amorphous In-Ga oxide (In:Ga = 1:5), Ga atom (bonded to 4 O at 1.80 to 1.86 Å), defect-free, quenched sample 5 by LAK on r²SCAN geometries (remark: such values missed their lab check; a learned potential made the glass) => quadrupole interaction constant C_Q of the ⁷¹Ga nucleus 10.7 MHz
amorphous In-Ga-Zn oxide (In:Ga:Zn = 1:4:1), Ga atom (bonded to 4 O; 3.36 Å from the defect) at an O vacancy (charge +2; the missing O was bonded to 3 Ga; nearest metals Ga at 1.7 Å, Ga at 2.3 Å, Ga at 2.3 Å, Ga at 3.4 Å and Ga at 3.6 Å) by DFT (r2SCAN) (remark: such values missed their lab check; a learned potential made the glass) => quadrupole interaction constant C_Q of the ⁷¹Ga nucleus -13.9 MHz, asymmetry ηQ of the quadrupole coupling tensor 0.28
amorphous Ga-Zn oxide (Ga:Zn = 2:1), Ga atom (bonded to 4 O; 3.51 Å from the defect) at an O vacancy (charge 0; the missing O was bonded to 2 Ga and 1 Zn; nearest metals Ga at 1.7 Å, Zn at 1.7 Å, Ga at 2.4 Å, Ga at 3.2 Å and Ga at 3.5 Å) by LAK on r²SCAN geometries (remark: such values missed their lab check; a learned potential made the glass) => quadrupole interaction constant C_Q of the ⁷¹Ga nucleus 25.8 MHz
a-Ga2O3, Ga atom (bonded to 5 O; 3.70 Å from the defect) at an O vacancy holding one H (charge +1; as H on metal; the missing O was bonded to 3 Ga; nearest metals Ga at 1.9 Å, Ga at 2.2 Å, Ga at 2.6 Å, Ga at 2.7 Å and Ga at 2.9 Å) by DFT (r2SCAN) (remark: such values missed their lab check; a learned potential made the glass) => quadrupole interaction constant C_Q of the ⁷¹Ga nucleus 23.4 MHz, asymmetry ηQ of the quadrupole coupling tensor 0.88
amorphous GaZnO_x (Ga/Zn = 5/1), Ga atom (bonded to 4 O; 2.35 Å from the defect) at an O vacancy holding two H (charge +2; as one H on metal and a hydroxyl; the missing O was bonded to 3 Ga; nearest metals Ga at 1.8 Å, Ga at 1.8 Å, Ga at 2.5 Å, Ga at 3.3 Å and Ga at 3.4 Å) by LAK on r²SCAN geometries (remark: such values missed their lab check; a learned potential made the glass) => quadrupole interaction constant C_Q of the ⁷¹Ga nucleus 19.6 MHz
amorphous InGaO_x (In/Ga = 2/1), Ga atom (bonded to 4 O at 1.79 to 2.01 Å), defect-free, melt-quenched sample 3 by LAK on r²SCAN geometries (remark: such values missed their lab check; a learned potential made the glass) => quadrupole interaction constant C_Q of the ⁷¹Ga nucleus 28.8 MHz
amorphous GaZnO_x (Ga/Zn = 1/1), Ga atom (bonded to 4 O; 3.21 Å from the defect) at an O vacancy holding two H (charge +2; as one H on metal and a hydroxyl; the missing O was bonded to 2 Ga and 1 Zn; nearest metals Ga at 1.8 Å, Zn at 2.2 Å, Ga at 2.9 Å, Zn at 3.1 Å and Ga at 3.2 Å) by LAK on r²SCAN geometries (remark: such values missed their lab check; a learned potential made the glass) => quadrupole interaction constant C_Q of the ⁷¹Ga nucleus 13.8 MHz
amorphous GaZnO_x (Ga/Zn = 1/2), Ga atom (bonded to 5 O at 1.86 to 2.05 Å), defect-free, melt-quenched sample 5 by LAK on r²SCAN geometries (remark: such values missed their lab check; a learned potential made the glass) => quadrupole interaction constant C_Q of the ⁷¹Ga nucleus 13.4 MHz